Simulation summary

InTl$_2$KBr$_4$ (No. 10)
functional: DFT (PBEsol)
volume per atom: 35.0 Å3/atom

ZnLaSi (No. 194)
functional: TM
electronic density of states near the Fermi level (within about 0.2 eV): 0.732 states/eV per atom

LaCaNaBr$_6$ (No. 143)
functional: MACE-MPA-0 (machine-learned potential)
G$_{VRH}$: 11.94 GPa
aggregate Young's modulus Y (VRH): 31.76 GPa
elastic stiffness c11: 43.65 GPa
elastic stiffness c12: 21.04 GPa
elastic stiffness c13: 27.40 GPa
elastic stiffness c33: 41.12 GPa

Ga$_3$Ru$_4$Zr (No. 123)
functional: DFT (PBEsol)
bulk modulus B: 219 GPa

Zn$_2$HgCdMg$_2$Te$_6$ (No. 3), +1.2% biaxial strain in the (001) plane
functional: TPSSh
calculated band gap: 0.98 eV

Li$_7$Co (No. 139)
functional: DFT (PBEsol)
elastic stiffness c13: 17.79 GPa
elastic stiffness c33: 20.93 GPa
elastic stiffness c44: 14.24 GPa
maximum atom-resolved spin moment: 1.443 μB
Hill-averaged Poisson ratio: 0.316
polycrystalline longitudinal elastic wave velocity v$_l$: 4.714 km/s

Pt5AlGe (P4/mmm)
functional: HSE06 hybrid DFT
volume per atom: 15.4 Å3/atom

AlPdTe$_4$ (No. 12)
functional: r2SCAN meta-GGA
min. optical phonon freq. at Γ (imag. as negative): 66.30 cm-1

CoB (No. 62), -0.8% biaxial strain in the (001) plane
functional: HISS
min. optical phonon freq. at Γ (imag. as negative): 206.0 cm-1

FeVF$_6$ (No. 148), +1% biaxial strain in the (0001) plane
functional: r2SCAN meta-GGA
maximum atom-resolved spin moment: 4.099 μB

Pt$_3$MgO$_8$ (No. 166)
functional: rVV10
G$_{VRH}$: 35.33 GPa
aggregate Young's modulus Y (VRH): 91.69 GPa
elastic stiffness c11: 262.7 GPa
elastic stiffness c12: 78.22 GPa
elastic stiffness c13: 32.84 GPa
elastic stiffness c33: 58.08 GPa

TiHf$_2$CN$_2$ (No. 44)
functional: DFT (PBEsol)
electronic density of states near the Fermi level (within about 0.2 eV): 0.313 states/eV per atom
G$_{VRH}$: 185.3 GPa
aggregate Young's modulus Y (VRH): 452.1 GPa
orientationally averaged unscreened plasma frequency: 6.320 eV
mean ρ$_0$ × λ over crystal directions: 9.296 10⁻¹⁶ Ω m²
Hill-averaged Poisson ratio: 0.220

KBiTe2 (R3m)
functional: HSE06 hybrid DFT
calculated band gap: 1.49 eV

InAlGa2TeSe3 (Cm)
functional: mBEEF
calculated band gap: 1.20 eV

NbTiC$_2$ (No. 187)
functional: r2SCAN meta-GGA
volume per atom: 12.6 Å3/atom

YTi2N3 (P-3m1), on the lattice of YZr2N3
functional: HSE06 hybrid DFT
electronic density of states near the Fermi level (within about 0.2 eV): 0.312 states/eV per atom